Simulation summary

[HSE06 hybrid DFT] monoclinic Al6PAs5(0 1 0) slab (No. 8), 18.0-Å-thick slab: computed minimum direct band gap = 2.169 eV